Crystal & Symmetry & Method & Mean S–neighbor distance (4 nearest neighbors) [angstrom] \\
\hline
Cd₆S₅Se & No. 8 & r2SCAN meta-GGA & 2.553 \\